{"formula": "monoclinic Ga2O3", "case": "Ni_{Ga} center, charge -1, spin 1, on the Ga site with 6 O at a mean 2.00 Å, about Cs symmetry, nucleus: Ni with 6 O at 2.01 to 2.14 Å, part of the defect and with the most spin", "xc": "DFT-HSE06", "remark": "transition-metal guests' couplings missed their lab check; the orbital term is left out, and may be large", "dipolar hyperfine parameter T for ⁶¹Ni (A∥ = A_iso + 2T) [MHz]": 3.95}
{"formula": "baddeleyite-type HfO2", "case": "Ni_{i} center, charge +1, spin 1/2, about Ci symmetry, nucleus: Ni with 4 O at 1.98 to 1.99 Å and 2 Hf at 2.47 to 2.48 Å, part of the defect and with the most spin", "xc": "DD-PBE0 on HSE06 geometries", "remark": "transition-metal guests' couplings missed their lab check; the orbital term is left out, and may be large", "dipolar hyperfine parameter T for ⁶¹Ni (A∥ = A_iso + 2T) [MHz]": 85.1}
{"formula": "c-Si", "case": "Ni_{Si} center, charge -2, spin 1, about C3v symmetry, nucleus: Ni with 4 Si at 2.25 to 2.26 Å, part of the defect and with the most spin", "xc": "r2SCAN on HSE06 geometries", "remark": "transition-metal guests' couplings missed their lab check; the orbital term is left out, and may be large", "dipolar hyperfine parameter T for ⁶¹Ni (A∥ = A_iso + 2T) [MHz]": 11.0}